{"formula": "V5Cr", "sg": "P4/mmm", "xc": "r2SCAN+rVV10", "near-Fermi-level density of states (DOS, window half-width ≈ 0.2 eV) [states/eV per atom]": 1.422}
{"formula": "In2Se", "sg": "P-3m1", "case": "on the lattice of In2Te", "xc": "HSEsol+SOC", "remark": "without LO-TO splitting", "maximum zone-center phonon frequency (no LO-TO splitting) [cm^-1]": 103}
{"formula": "Rh3Ag2Sb", "sg": "P-3m1", "xc": "r²SCAN", "remark": "without LO-TO splitting", "maximum zone-center phonon frequency (no LO-TO splitting) [cm^-1]": 210}
{"formula": "AlCl3", "sg": "R-3", "xc": "r2SCAN+D3(BJ)", "remark": "without LO-TO splitting", "maximum zone-center phonon frequency (no LO-TO splitting) [cm^-1]": 449}
{"formula": "Na2ZnSnSeS3", "sg": "Cm", "xc": "GGA-PBEsol", "calculated energy band gap [eV]": 0.94}
{"formula": "orthorhombic perovskite YInO3", "case": "shear strain of +1.5% between the [001] and [010] directions", "xc": "HISS", "calculated direct band gap [eV]": 5.188}
{"formula": "ordered Cd0.6Zn0.4Se0.6S0.2Te0.2", "sg": "Cm", "case": "-1% axial strain in the [010] direction", "xc": "r²SCAN", "strain energy [meV per atom]": 0.464, "tension-positive uniaxial stress [GPa]": -0.562}
{"formula": "Nb8Hf", "sg": "I4/mmm", "xc": "DFT-LDA", "near-Fermi-level density of states (DOS, window half-width ≈ 0.2 eV) [states/eV per atom]": 1.454}
{"formula": "ordered Sc0.25In0.5Ga0.25N", "sg": "P3m1", "xc": "GGA-PBEsol", "formation energy per atom [eV atom⁻¹]": -0.53}
{"formula": "CdZnOS", "sg": "P4/nmm", "xc": "MACE-MPA-0 (machine-learned potential)", "remark": "without LO-TO splitting", "maximum zone-center phonon frequency (no LO-TO splitting) [cm^-1]": 510}
{"formula": "ordered CdSe0.25Te0.75", "sg": "Pm", "case": "biaxially strained by -1.5% in the (001) plane, cell otherwise fixed", "xc": "PET-OMAD-S (machine-learned potential)", "remark": "without LO-TO splitting", "maximum zone-center phonon frequency (no LO-TO splitting) [cm^-1]": 185}
{"formula": "H2HgNCl", "sg": "Pmma", "case": "+1% axial strain along [010] at fixed cross-section", "xc": "HSE06+D3", "calculated direct band gap [eV]": 3.967}